Computed values

| Formula | Functional | Remark | κAF at 300 K [W/m·K] | Thermal diffusivity (300 K) [mm²/s] |
|---|---|---|---|---|
| amorphous Ge15Te78Se7 | r2SCAN+rVV10 | a learned potential made the glass; this method failed its lab check; its conductivities tend to be low | 0.129 | 0.113 |
| amorphous Al65Hf19Ti16 oxide | r2SCAN+rVV10 | a learned potential made the glass; this method failed its lab check; its conductivities tend to be low | 1.16 | 0.456 |
| amorphous (In2O3)0.472(ZnO)0.425(Ga2O3)0.102 | r2SCAN+rVV10 | a learned potential made the glass; this method failed its lab check; its conductivities tend to be low | 0.773 | 0.304 |
| amorphous Sb28Ge21Si6Te45 | r2SCAN+rVV10 | a learned potential made the glass; this method failed its lab check; its conductivities tend to be low | 0.144 | 0.118 |
| amorphous Si25Te75 (at.%) | r2SCAN+rVV10 | a learned potential made the glass; this method failed its lab check; its conductivities tend to be low | 0.111 | 0.103 |
| amorphous Ge22Sb39Te39 | r2SCAN+rVV10 | a learned potential made the glass; this method failed its lab check; its conductivities tend to be low | 0.157 | 0.126 |
| amorphous P10Se80Te10 | r2SCAN+rVV10 | a learned potential made the glass; this method failed its lab check; its conductivities tend to be low | 0.132 | 0.103 |
| amorphous Al0.7Si0.3O0.967N0.455 | r2SCAN+rVV10 | a learned potential made the glass; this method failed its lab check; its conductivities tend to be low | 1.42 | 0.609 |
| amorphous Hf72Al28 oxynitride with 50% N | r2SCAN+rVV10 | a learned potential made the glass; this method failed its lab check; its conductivities tend to be low | 0.754 | 0.312 |
| amorphous Sb29Se71 | r2SCAN+rVV10 | a learned potential made the glass; this method failed its lab check; its conductivities tend to be low | 0.151 | 0.114 |
| amorphous (In2O3)0.653(MgO)0.347 | r2SCAN+rVV10 | a learned potential made the glass; this method failed its lab check; its conductivities tend to be low | 0.808 | 0.320 |
| amorphous Hf50Mg26Al24 oxynitride with 50% N | r2SCAN+rVV10 | a learned potential made the glass; this method failed its lab check; its conductivities tend to be low | 0.796 | 0.328 |